{"formula": "surface reaction MoI4_ad → MoI3_ad + I_ad on Si-terminated MoSi2(112) (tetragonal phase) in the presence of 8.1 coadsorbed Cl per nm²", "case": "1.24 nm² cell", "xc": "harmonic transition-state theory on optB88-vdW//rev-vdW-DF2", "remark": "the same calculation in rev-vdW-DF2 missed its lab check on clean surfaces' barriers; the layer has a lower arrangement that the search missed; the surface itself rearranges; the layer rearranges into a higher form than its reference, and a lower one may exist; may include a further rebuilding of the surface; no saddle, and the path may rise further; may be too fast, as any rise to the separated fragments isn't counted", "log10 of the reaction probability per collision from the gas (300 °C, if the layer doesn't block it)": -18.1}